Calculated properties

Crystal  System  Theory  Remark  Result
ferroelectric o-phase (Pca21) Hf0.5Zr0.5O2 (001) layer between two grounded Ti-terminated TiN (111) contacts  8-cation-layer single-domain film, chemically ordered alloy, rock-salt TiN electrodes strained to match it, abrupt interfaces, polarization relative to cubic fluorite, N-enriched top interface (1/2 atom added per outermost cation), polarized toward the top electrode  RPBE on r2SCAN+rVV10 geometries  not checked against measurements; a band edge is near the Fermi level in r2SCAN+rVV10, so carriers may spill into the film; electrons in the film probably pin an interface's barrier; the reference film became distorted at an interface  top-contact Schottky barrier for electrons minus that of the stoichiometric contact -0.10 eV
Pca2_1 Hf0.5Zr0.5O2(111) ferroelectric capacitor with Ir(111) electrodes under short-circuit boundary conditions  6 cation planes thick, ordered alloy, fcc Ir strained to fit the film, abrupt single-domain model, polarization counted from cubic fluorite, with 1/2 O removed and 1/2 N added for each outermost cation at its top interface, polarized away from the top interface  TASK on r2SCAN+rVV10 geometries  not checked against measurements  top-contact Schottky barrier for electrons minus that of the stoichiometric contact -0.18 eV
a shorted capacitor of polar (Pca21) Hf0.5Zr0.5O2 (001) between Si-ended CoSi2(001) electrodes  8 cation planes thick, ordered alloy, fluorite-type CoSi2 strained to fit the film, abrupt single-domain model, polarization counted from cubic fluorite, with 1/2 O removed and 1/2 N added for each outermost cation at its top interface, polarized away from the top interface  TASK on r2SCAN+rVV10 geometries  not checked against measurements; the electrode is strained by up to 5.1%  top-contact Schottky barrier for electrons minus that of the stoichiometric contact 0.01 eV
short-circuited Ru(0001)/wurtzite AlN(0001)/Ru(0001) capacitor  8 cation planes thick, hcp Ru strained to fit the film, abrupt single-domain model, with 1/3 N removed for each outermost cation at its top interface, polarized away from the top interface  PBEsol on r2SCAN+rVV10 geometries  not checked against measurements; sensitive to the k-mesh in the reference capacitor  top-contact Schottky barrier for electrons minus that of the stoichiometric contact -0.61 eV
Mo/o-HfO2/Mo stack in short circuit ((001)-oriented Pca2_1 film, (110)-oriented metal)  8 cation planes thick, bcc Mo strained to fit the film, abrupt single-domain model, polarization counted from cubic fluorite, with 1 O removed for each outermost cation at its top interface, polarized away from the top interface  RPBE on r2SCAN+rVV10 geometries  not checked against measurements  top-contact Schottky barrier for electrons minus that of the stoichiometric contact -0.26 eV
wurtzite Al0.67Sc0.33N(0001) thin-film capacitor with its top and bottom W(110) electrodes shorted together  8 cation planes thick, ordered alloy with zigzag chains of the rarer cation, bcc W strained to fit the film, abrupt single-domain model, with 1/3 N added for each outermost cation at its top interface, polarized away from the top interface  RPBE on r2SCAN+rVV10 geometries  not checked against measurements  top-contact Schottky barrier for electrons minus that of the stoichiometric contact 0.23 eV
ferroelectric o-phase (Pca21) Hf0.5Zr0.5O2 (001) layer between two grounded O-terminated IrO2 (100) contacts  8 cation planes thick, ordered alloy, rutile IrO2 strained to fit the film, abrupt single-domain model, polarization counted from cubic fluorite, with 1/2 N added for each outermost cation at its top interface, polarized toward the top interface  TASK on r2SCAN+rVV10 geometries  not checked against measurements; the reference film became distorted at an interface  top-contact Schottky barrier for electrons minus that of the stoichiometric contact 1.00 eV
W/o-HfO2/W stack in short circuit ((001)-oriented Pca2_1 film, (110)-oriented metal)  8 cation planes thick, bcc W strained to fit the film, abrupt single-domain model, polarization counted from cubic fluorite, with 1 O added for each outermost cation at its top interface, polarized toward the top interface  RPBE on r2SCAN+rVV10 geometries  not checked against measurements  top-contact Schottky barrier for electrons minus that of the stoichiometric contact -0.53 eV
a shorted capacitor of tetragonal (P4mm) BaTiO3 (001) between SrO-ended SrRuO3(001) electrodes  17 cation planes thick, ending in TiO2, cubic perovskite SrRuO3 strained to fit the film, abrupt single-domain model, with Al in place of all the outermost cations at its top interface, polarized toward the top interface, reached by spontaneous reversal from the opposite polarity  TASK on r2SCAN+rVV10 geometries  not checked against measurements; sensitive to spin  shift of the top interface's electron barrier from the stoichiometric interface's (with the stoichiometric capacitor polarized the opposite way) 0.35 eV
wurtzite AlN(0001) thin-film capacitor with its top and bottom Pt(111) electrodes shorted together  8 cation planes thick, fcc Pt strained to fit the film, single domain, with 1/3 O added for each outermost cation at its top interface, polarized toward the top interface  RPBE on r2SCAN+rVV10 geometries  not checked against measurements; an electrode reconstructed; an interface reacted; an electrode reconstructed in the reference capacitor  top-contact Schottky barrier for electrons minus that of the stoichiometric contact -1.21 eV
Pca2_1 Hf0.5Zr0.5O2(111) ferroelectric capacitor with Rh(111) electrodes under short-circuit boundary conditions  6 cation planes thick, ordered alloy, fcc Rh strained to fit the film, abrupt single-domain model, polarization counted from cubic fluorite, with 1/2 O added and 1/2 H added for each outermost cation at its top interface, polarized toward the top interface  r2SCAN+rVV10  not checked against measurements  top-contact Schottky barrier for electrons minus that of the stoichiometric contact 0.39 eV
Mo/o-Hf0.5Zr0.5O2/Mo stack in short circuit ((001)-oriented Pca2_1 film, (110)-oriented metal)  8 cation planes thick, ordered alloy, bcc Mo strained to fit the film, single domain, polarization counted from cubic fluorite, with In in place of all the outermost cations and 1/2 O removed for each outermost cation at its top interface, polarized away from the top interface  PBEsol on r2SCAN+rVV10 geometries  not checked against measurements; an interface reacted  top-contact Schottky barrier for electrons minus that of the stoichiometric contact 1.62 eV
W/o-Hf0.5Zr0.5O2/W stack in short circuit ((001)-oriented Pca2_1 film, (110)-oriented metal)  single-domain ordered alloy 8 cation planes thick, atomically sharp interfaces, body-centered cubic tungsten strained to the film, top contact with yttrium replacing every outermost cation and 1/2 oxygen removed per replaced cation, polarization measured from cubic fluorite and directed toward that contact  r2SCAN+rVV10  not checked against measurements  top-contact Schottky barrier for electrons minus that of the stoichiometric contact -1.00 eV